Computed values

Formula & Space group & Method & Formation energy from the elements [eV per atom] \\
\hline
tetragonal GeB₂Se₅ & P-4m2 & r²SCAN+rVV10 & -0.05 \\
hexagonal Mn₃Zr₂Ge & P6₃/mmc & r²SCAN & -0.38 \\
In2V2Te5 & P-3m1 & r²SCAN+rVV10 & -0.52 \\
LaTi3O6 & C2/m & r²SCAN+U & -3.29 \\
monoclinic Zr₂SiO₆ & C2/c & r²SCAN & -3.48 \\
Sc3InSe4 & C2/m & r²SCAN+rVV10 & -1.68 \\
monoclinic TiNi₂BiO₆ & C2/m & r²SCAN+U+rVV10 & -1.55 \\
Mn2Au2O5 & P-3m1 & r²SCAN+U & -1.22 \\
CuCr4VS8 & R3m & r²SCAN & -0.97 \\
NaZnAl2N3 & Pbca & r²SCAN+rVV10 & -1.00 \\
monoclinic MgBi₂PbO₈ & P2 & r²SCAN & -1.26 \\
MgVCoPd5 & P4/mmm & r²SCAN & -0.33 \\